Calculated properties

formula & symmetry & case & functional & remark & result & expt. \\
\hline
layered hexagonal GaN co-doped with 8.33 cat% Ca and 8.33 cat% Ti, held flat & - & -2% biaxial strain relative to the wurtzite phase's (0001) plane, one Ga40Ca4Ti4N48 SQS cell & DFT-PBEsol & not checked against measurements & a 3.178 Å; c-axis length 5.295 Å & - \\
rock-salt AlN co-doped with 6.25 at.% Mg and 2.08 at.% W (cation basis) & - & fully relaxed, single Al44Mg3WN48 SQS & DFT-r2SCAN & not checked against measurements & a 4.065 Å & - \\
layered hexagonal AlN co-doped with 8.33 cat% B and 8.33 cat% Gd, held flat & - & fully relaxed, single Al40B4Gd4N48 SQS & DFT (LDA) & not checked against measurements & a 3.299 Å; c-axis length 4.253 Å & - \\
rutile TiO2 with 2 Y for Ti and 1 O vacancy in 8 formula units & - & lowest arrangement found, (110) film clamped to the lattice of SnO2, space group Imm2, the ideal rutile cell's axes a ≤ b & r2SCAN+rVV10 & not checked against measurements; for one orientation of the dopants; the film keeps a shear from its dopants' order & lattice constant a 4.723 Å; unit cell parameter b 4.723 Å; cell length c 3.207 Å & - \\
hexagonal wurtzite Zn0.67Mg0.33O having Na on 8.33% of its cation sites and compensating vacancies on 4.17% of its O sites & - & fully relaxed, single Zn28Mg16Na4O46 SQS & DFT (LDA) & not checked against measurements & a 3.237 Å; c-axis length 5.136 Å & - \\
zinc blende GaN with Be on 4.17% of the cation sites and Sn on 4.17% of the cation sites & - & stress-free, one quasi-random Ga44Be2Sn2N48 cell & DFT-PBEsol & not checked against measurements & a 4.497 Å & - \\
zb-AlN:Zn,Sn with Zn on 4.17% and Sn on 4.17% of cation sites & - & fully relaxed, single Al44Zn2Sn2N48 SQS & DFT-PBEsol & not checked against measurements & a 4.407 Å & - \\
layered hexagonal phase of Zn0.67Mg0.33O with a calcium cation fraction of 16.7%, constrained to stay flat & - & fully relaxed, single Zn24Mg16Ca8O48 SQS & DFT (LDA) & not checked against measurements & a 3.491 Å; c-axis length 4.352 Å & - \\
Ni3Al & Pm-3m & ordered fcc (L1₂) & DFT-PBEsol & - & lattice constant a 3.522 Å & a = 3.56 Å (L12, no ternary addition) \\
zinc blende ZnO with Na on 16.7% of the cation sites and Y on 16.7% of the cation sites & - & stress-free, one quasi-random Zn32Na8Y8O48 cell & r2SCAN+rVV10 & not checked against measurements & a 4.700 Å & - \\
zb-GaN:Sr,Sn with Sr on 4.17% and Sn on 4.17% of cation sites & - & fully relaxed, single Ga44Sr2Sn2N48 SQS & r2SCAN+rVV10 & not checked against measurements & a 4.550 Å & - \\
rock-salt AlN co-doped with 4.17 at.% B and 4.17 at.% Y (cation basis) & - & fully relaxed, single Al44B2Y2N48 SQS & DFT (LDA) & not checked against measurements & a 4.066 Å & - \\